DFT results

Ni<sub>6</sub>Sn<sub>2</sub>Y in P6mm, No. 183 by r2SCAN meta-GGA → average volume per atom 15 Å³/atom
BaFeO<sub>2</sub> in I4/mmm, No. 139 by r²SCAN+U → maximum on-site magnetic moment 3.92 μB, magnetisation μ<sub>0M</sub> 0.00 T, magnetic energy difference ΔE = E<sub>other</sub> − E<sub>FM</sub> (lowest-energy other order) -112 meV per magnetic atom
Ge<sub>4</sub>SrThZn<sub>4</sub> in P4/mmm, No. 123 by r²SCAN+rVV10 → average volume per atom 20 Å³/atom
AlSi<sub>3</sub>Tc<sub>4</sub> in I4/mmm, No. 139 by r2SCAN meta-GGA → average volume per atom 13 Å³/atom
ClF<sub>5</sub>I<sub>2</sub>Si in P1, No. 1 by r²SCAN+D4 → calculated band-gap energy 1.7 eV
Au<sub>2</sub>CdGd<sub>2</sub> in P4/mbm, No. 127 by r2SCAN meta-GGA → average volume per atom 24 Å³/atom
cubic antiperovskite AlLa<sub>3</sub>N by r²SCAN+rVV10 → magnetic moment per atom 0.0 μ_B/atom
Gd<sub>2</sub>LiO<sub>4</sub>Rb in Cmcm, No. 63 by DFT (PBE) → magnetic moment per atom 0.0 μ_B/atom
CdSiP2 in I-42d by r²SCANh → calculated direct gap E<sub>g</sub>^dir 2.07 eV, density 3.97 g/cm^3, formation energy with respect to competing phases -128 meV atom⁻¹ [measured: smallest direct gap 2.65 eV (chalcopyrite, 293 K, thermoreflectance), density 4 g/cm³ (chalcopyrite)]
AsCV<sub>3</sub> in Pnma, No. 62 by r2SCAN meta-GGA → formation energy from the elements -0.5 eV atom⁻¹
CsHg2AlS4 in C2221 by mBJ → calculated difference between the lowest direct gap and the fundamental band gap in mBJ 0.26 eV
lutetium orthotantalate in P2<sub>1</sub>, No. 4 by DFT (PBE) → formation energy from the elements -3.1 eV atom⁻¹
AcInMg<sub>2</sub>Se<sub>5</sub> in Cmc2<sub>1</sub>, No. 36 by r²SCAN+rVV10 → compression modulus 58 GPa
B<sub>2</sub>CoO<sub>6</sub>Sn in R-3, No. 148 by HSE06 hybrid DFT → E<sub>g</sub> (HSE06) 4.47 eV
manganese(II) selenite in Pnma, No. 62 by r2SCAN meta-GGA → formation energy from the elements -1.3 eV atom⁻¹ [measured: MnSeO3 (amorphous): formation enthalpy -165.9 kcal/mol (298 K, solution calorimetry)]
bismuth tungsten oxide in Aea2, No. 41 by r²SCAN+D4 → density 9.37 g/cm^3, formation energy with respect to competing phases -47 meV atom⁻¹ [measured: Bi2WO6 (Pca21): density 9.5 g/cm³]
AlNaO<sub>6</sub>Pt<sub>2</sub> in C2/m, No. 12 by r²SCAN+rVV10 → average volume per atom 12 Å³/atom
MnNiRuSb in F-43m, No. 216 by r2SCAN meta-GGA → density 9.57 g/cm^3, formation energy with respect to competing phases 156 meV atom⁻¹, E<sub>coh</sub> 4.31 eV atom⁻¹, DOS at the Fermi level 0.93 per eV per atom
CuP2 in Pca21 by HSE06 hybrid DFT → formation energy from the elements -0.2 eV atom⁻¹ [measured: CuP2 (P21/c): formation enthalpy -29 kcal/mol (298 K)]
Co<sub>3</sub>NaO<sub>6</sub> in Cmcm, No. 63 by r2SCAN meta-GGA → formation energy from the elements -1.3 eV atom⁻¹
AuSc<sub>4</sub>Te<sub>2</sub> in I4/mcm, No. 140 by DFT (PBE) → maximum on-site magnetic moment 0.35 μB, magnetisation μ<sub>0M</sub> 0.16 T, spin polarization ratio at the Fermi energy (absolute value) 43 %, magnetic energy difference ΔE = E<sub>other</sub> − E<sub>FM</sub> (lowest-energy other order) 1.2 meV per magnetic atom
CuBS2 in P21/c by r2SCAN meta-GGA → formation energy from the elements -0.3 eV atom⁻¹
As<sub>2</sub>La<sub>2</sub>MnS in Pmmn, No. 59 by r2SCAN meta-GGA → average volume per atom 26 Å³/atom
Ca2HfO4 in Pbam by r2SCAN meta-GGA → calculated band-gap energy 4.4 eV
CuSb<sub>5</sub>U<sub>3</sub> in P6<sub>3</sub>/mcm, No. 193 by r²SCAN+rVV10 → maximum on-site magnetic moment 2.42 μB, magnetisation μ<sub>0M</sub> 0.12 T, spin polarization ratio at the Fermi energy (absolute value) 13 %, magnetic energy difference ΔE = E<sub>other</sub> − E<sub>FM</sub> (lowest-energy other order) -7 meV per magnetic atom
EuF<sub>6</sub>Mg<sub>2</sub> in P4/mmm, No. 123 by r2SCAN meta-GGA (remark: the magnetic order is undecided) → maximum on-site magnetic moment 6.84 μB, magnetisation μ<sub>0M</sub> 0.67 T, magnetic energy difference ΔE = E<sub>other</sub> − E<sub>FM</sub> (lowest-energy other order) 0.0 meV per magnetic atom
CsFe(SO4)2 in P-3m1 by r²SCAN+U → maximum on-site magnetic moment 4.08 μB, magnetisation μ<sub>0M</sub> 0.00 T, magnetic energy difference ΔE = E<sub>other</sub> − E<sub>FM</sub> (lowest-energy other order) -10 meV per magnetic atom
Sr3Sc2O5Cl2 in I4/mmm by r2SCAN meta-GGA → ε<sub>elec</sub> from r2SCAN 3.65
Rh<sub>6</sub>TiV in Fm-3m, No. 225 by r2SCAN meta-GGA → density 10.87 g/cm^3, formation energy with respect to competing phases -1 meV atom⁻¹, E<sub>coh</sub> 5.80 eV atom⁻¹, DOS at the Fermi level 0.59 per eV per atom
Ba<sub>2</sub>MoO<sub>6</sub>Ta in Fm-3m, No. 225 by r²SCANh → density 7.82 g/cm^3
Cl<sub>6</sub>Cs<sub>2</sub>InRb in R3, No. 146 by HSE06 hybrid DFT → calculated band-gap energy 5.3 eV
Ir<sub>3</sub>Si in P4/mbm, No. 127 by r2SCAN meta-GGA → density 18.34 g/cm^3, formation energy with respect to competing phases 40 meV atom⁻¹, E<sub>coh</sub> 6.90 eV atom⁻¹, DOS at the Fermi level 0.31 per eV per atom [measured: Ir3Si (SeTl type, I4/mcm): density 18.52 g/cm³]